1. PtIrTi [P63/mmc]: DFT-r2SCAN volume 15 A^3/atom
2. GeSi7 [P-43m], uniaxially strained by +1.2% along [111]: MACE-MPA-0 (machine-learned potential) energy difference ΔE with respect to the unstrained lattice 1.395 meV per atom, stress along the uniaxial loading direction (positive for tension) 1.786 GPa
3. AlLuMgO4 [Imma], uniaxially strained by +2% along [010]: DFT-r2SCAN softest optical mode frequency at q = 0 (negative if unstable) 72.35 cm-1, orientationally averaged electronic relative permittivity εr,∞ 3.345, zero-frequency electronic refractive index (directional average) 1.829
4. TiNiAl4 [Amm2]: r2SCAN+rVV10 enthalpy of formation -0.4 eV atom⁻¹
5. Cs4Li4Te3S [I4mm]: DFT-r2SCAN density ρ 4.033 g cm⁻³, mean nearest-neighbour distance 3.026 Å, unit cell dimension a 6.990 Å, unit-cell edge length c 16.42 Å, S-site bond length averaged over the 4 nearest neighbours 2.553 Å
6. NaCs2SbBr6 [Fm-3m]: DFT-HSE06 computed direct band gap 3.417 eV
7. RhAsSe [P213], at the lattice parameters of RhAsTe: DFT-r2SCAN mean nearest-neighbour distance 2.513 Å, Se-site bond length averaged over the 4 nearest neighbours 2.599 Å
8. Cr2Ti3 [R-3m]: SevenNet-0 (machine-learned potential) (remark: doubtful: it relaxed to a cell whose proportions differ from the given one's by over 8%) C44 13.91 GPa, Poisson's ratio (Voigt–Reuss–Hill average) 0.417, polycrystalline longitudinal sound velocity 5.242 km s⁻¹, aggregate shear-wave velocity VS 1.979 km s⁻¹, θD from elastic constants 274.0 K
9. AlScMnS2Se2 [P1]: TPSS (remark: doubtful) hole eff. mass (directional harmonic avg.) 1.815 m_e
10. BiSnIn5Sb2Te [P1]: DFT-PBEsol isotropic shear modulus μ (Hill approximation) 17.21 GPa, Young's modulus E in the Hill approximation 44.87 GPa, Γ-point frequency of the computational cell's topmost phonon branch 183.3 cm-1, ΔH_mix relative to In5SnSb3Te (P1) and In5SnBi3Te (P1) 0.803 meV per atom, Poisson's ratio (Voigt–Reuss–Hill average) 0.304, polycrystalline longitudinal sound velocity 3.215 km s⁻¹
11. AlGa2P2As [Imm2], +3% biaxial strain parallel to (010): GFN1-xTB (tight binding) energy difference ΔE with respect to the unstrained lattice 16.12 meV per atom, average in-plane stress (tensile positive) 3.724 GPa
12. BC8 Si, sheared by +1.8% between the [001] and [110] axes: DFT-r2SCAN mean nearest-neighbour distance 2.317 Å, minimum first-shell coordination distance d_min of Si 2.315 Å, maximum distance from Si to its first-shell neighbors 2.400 Å
13. Mn2YGe2 [I4/mmm]: DFT-r2SCAN (remark: doubtful) volume 18 A^3/atom
14. CdK4As2 [R-3m], external pressure of 4 GPa: optB88-vdW computed E_gap 0.9 eV
15. ZnHgPb4Te6 [P3m1]: SevenNet-l3i5 (machine-learned potential) volume 42 A^3/atom
16. InCo3Mg2 [Cmmm]: PET-OMat-S (machine-learned potential) isotropic shear modulus μ (Hill approximation) 39.22 GPa, Young's modulus E in the Hill approximation 104.0 GPa, Poisson's ratio (Voigt–Reuss–Hill average) 0.325, polycrystalline longitudinal sound velocity 4.807 km s⁻¹, aggregate shear-wave velocity VS 2.446 km s⁻¹, θD from elastic constants 335.7 K
17. Ti [P6/mmm], +1.5% uniaxial strain along [0001], other dimensions held: PET-MAD-S 1.6 (machine-learned potential) energy difference ΔE with respect to the unstrained lattice 2.840 meV per atom, stress along the uniaxial loading direction (positive for tension) 3.440 GPa
18. MnSiO3 [Pmma]: r2SCAN+rVV10 (remark: not the ground state) softest optical mode frequency at q = 0 (negative if unstable) -68.81 cm-1
19. Ti2In2O7 [C2/m]: PBEsol+DMFT maximum long-time d-shell magnetic moment in the paramagnetic phase 0.033 Bohr magnetons, instantaneous d-shell moment (maximum over sites) 1.196 Bohr magnetons
20. AuBa2P [Fm-3m]: PBEsol on HSE06 bands + spin-orbit coupling directionally averaged electron mobility at 300 K 383.8 cm²/Vs, directionally averaged hole mobility at 300 K 96.51 cm²/Vs
21. CoCrGe [P63/mmc]: DFT-PBEsol softest optical mode frequency at q = 0 (negative if unstable) 91.23 cm-1
22. MgSiSe3 [R-3]: N12-SX computed E_gap 1.6 eV
23. AuAgZr [I4mm], at the lattice parameters of TiAgAu: DFT-r2SCAN mean nearest-neighbour distance 2.794 Å, Zr-site bond length averaged over the 10 nearest neighbours 2.839 Å
24. Sn2ZrHfAs2 [P4mm]: DFT-PBEsol ρ0 × λ (∥ c) 21.70 10⁻¹⁶ Ω m²